DFT results

Rh on Ge's site in rutile GeO2 (space group P42/mnm) (charge +1, spin 1, about D2h symmetry, nucleus: Ge with 6 O at 1.85 to 1.91 Å, 2.93 Å from the atom with the most spin, mean of 2 alike) was studied in r2SCAN on HSE06 geometries, where its nuclear quadrupole coupling constant C_Q of ⁷³Ge equals 18.2 MHz and its N↑ − N↓ in the atom's Voronoi cell equals -0.004 electrons.